Compound  Symmetry  Functional  Result
triclinic C12H26Br2CaN6O8  P-1  r2SCAN+rVV10  average Bader volume of Ca 12.0 Å³; average Bader volume of C 8.0 Å³; average Bader volume of O 17.9 Å³; average Bader volume of N 14.9 Å³; average Bader volume of H 4.0 Å³; average Bader volume of Br 42.5 Å³
hexagonal BaO18W6  P6mm  r2SCAN+U  average Bader volume of Ba 29.1 Å³; average Bader volume of W 8.8 Å³; average Bader volume of O 14.4 Å³
triclinic C13H7Cl3O3  P-1  r2SCAN+rVV10  average Bader volume of C 9.4 Å³; average Bader volume of H 6.6 Å³; average Bader volume of O 14.5 Å³; average Bader volume of Cl 27.1 Å³
triclinic In6IrSSe2  P1  r2SCAN+rVV10  average Bader volume of In 24.6 Å³; average Bader volume of Ir 27.3 Å³; average Bader volume of Se 33.0 Å³; average Bader volume of S 28.2 Å³
monoclinic AlITe  C2/m  r2SCAN+rVV10  average Bader volume of Al 8.0 Å³; average Bader volume of Te 48.4 Å³; average Bader volume of I 51.5 Å³
monoclinic Ce3N2Sb2  C2/m  DFT-r2SCAN  average Bader volume of Ce 19.7 Å³; average Bader volume of Sb 37.6 Å³; average Bader volume of N 14.3 Å³
monoclinic Na3Sb2Te6Y  C2/m  r2SCAN+rVV10  average Bader volume of Na 10.2 Å³; average Bader volume of Y 16.6 Å³; average Bader volume of Sb 24.7 Å³; average Bader volume of Te 46.3 Å³
Sc2Pt4SnSi  Amm2  DFT-r2SCAN  average Bader volume of Sc 10.4 Å³; average Bader volume of Pt 22.2 Å³; average Bader volume of Sn 16.9 Å³; average Bader volume of Si 11.6 Å³
Ti3VPt12  P4/mmm  DFT-r2SCAN  average Bader volume of Ti 8.8 Å³; average Bader volume of V 9.4 Å³; average Bader volume of Pt 17.1 Å³
tetragonal Al2BaTe4  I422  r2SCAN+rVV10  average Bader volume of Ba 29.4 Å³; average Bader volume of Al 8.1 Å³; average Bader volume of Te 48.9 Å³
tetragonal AsLa5Pd2  I4/mcm  DFT-r2SCAN  average Bader volume of La 26.1 Å³; average Bader volume of Pd 29.6 Å³; average Bader volume of As 35.1 Å³
monoclinic B2CsHO9P2  P21/c  DFT-r2SCAN  average Bader volume of Cs 36.2 Å³; average Bader volume of H 1.1 Å³; average Bader volume of B 1.1 Å³; average Bader volume of P 2.7 Å³; average Bader volume of O 15.6 Å³
trigonal BaIrMgO6  P312  DFT-r2SCAN  average Bader volume of Ba 25.7 Å³; average Bader volume of Mg 4.5 Å³; average Bader volume of Ir 9.8 Å³; average Bader volume of O 15.7 Å³
monoclinic I6K2LiNa3  C2/m  r2SCAN+rVV10  average Bader volume of K 21.3 Å³; average Bader volume of Na 10.5 Å³; average Bader volume of Li 4.9 Å³; average Bader volume of I 57.3 Å³
NpNiSn  Pnma  DFT-r2SCAN  average Bader volume of Np 22.6 Å³; average Bader volume of Ni 16.6 Å³; average Bader volume of Sn 23.4 Å³
double perovskite CoO6Sr2U  -  r2SCAN+U  average Bader volume of Sr 16.4 Å³; average Bader volume of Co 9.3 Å³; average Bader volume of U 13.8 Å³; average Bader volume of O 13.8 Å³